Al8Cr7Se20 (space group R3m) / r2SCAN+rVV10 (remark: the magnetic order is undecided) / magnetic moment: 0.74 μB per atom
Ga₁₀Zn₅Se₁₂S₈ (space group I4̄) / r2SCAN+rVV10 / shear modulus: 30 GPa / Young's modulus: 76 GPa
Pd3Hg (space group I4/mmm), (112) surface / RPBE / adsorption energy of O by RPBE: 1.64 eV / adsorption energy of OH by RPBE: 0.77 eV / adsorption energy of O less that of OH by RPBE: 0.86 eV
Ga₂BeO₄ (0001) (space group R3̄) / r2SCAN meta-GGA / surface energy: 1.33 J/m²
Ac₄AsP₃ (space group Pm3̄m) / r2SCANh / magnetic moment: 0.00 μB per atom
In₁₃Cd₂Ag₃Ni₆ (001) (space group Amm2) / BEEF-vdW, on RPBE's structures / adsorption energy of C by BEEF-vdW: 3.80 eV / adsorption energy of CH3 by BEEF-vdW: 0.83 eV / adsorption energy of C less that of CH3 by BEEF-vdW: 2.97 eV
AlGaLi₂Te₂Se₂ (010) (space group Pc), against: water / band alignment (HSE06, as a correction to r2SCAN+rVV10) / margin for making hydrogen at pH 7 by HSE06: 0.65 eV / margin for making oxygen at pH 7 by HSE06: 0.97 eV / limiting margin for splitting neutral water by HSE06 at the most stable face: 0.65 eV
Ga₂Ru₃Sb₅ (space group I4̄3m) / r2SCAN+rVV10 / volume: 19.3 Å³ per atom
SnPd₂Sr (0001) (space group P6₃/mmc), alt. termination / r2SCAN meta-GGA / surface energy: 0.87 J/m²
TlNaKRbF₆ (space group P2₁) / r2SCAN meta-GGA / bulk modulus: 33 GPa
Ti₈C₇ (space group P4₃32) / r2SCAN, with faces that a learned potential relaxed and DFT didn't / formation energy of a 5 nm particle, from slabs that a learned potential relaxed and DFT didn't: -0.761 eV per atom
Sr4Bi3Mn7AlO24 (space group R3) / HSE06 hybrid DFT / volume: 11.1 Å³ per atom